Simulation summary

The Mg_Si–Cu_i pair in low quartz (silicon dioxide) (charge +2, spin 3/2, about C1 symmetry, nucleus: Cu with 3 O at 1.85 to 1.94 Å, part of the defect, 3.95 Å from the atom with the most spin) was studied in r2SCAN on HSE06 geometries (remark: transition-metal guests' couplings missed their lab check; the orbital term is left out, and may be large), where its ⁶³Cu anisotropic hyperfine constant b (A∥ = a + 2b) equals -82.1 MHz. the reaction [Pt(OH)4(H2O)2] + C2H7NO ⇌ [Pt(C2H6NO)(OH)3(H2O)] + 2 H2O in aqueous solution (ligand, in any protonation state: ethanolamine) was studied in DLPNO-CCSD(T)/CBS//B3LYP-D4 plus ωB97M-V/SMD solvation with no outer waters (remark: not checked against measurements, and ωB97M-V/SMD's mean absolute error on binding constants is 9.3 log units), where its log_10 K (25 °C) equals 18.2.